## Fe2MoO6 in Pm
r2SCAN+U results
density: 4.08 g/cm³

## GaSi2Sb in Pmm2, No. 25
r2SCAN+rVV10 results
net moment: 0.0 μB per atom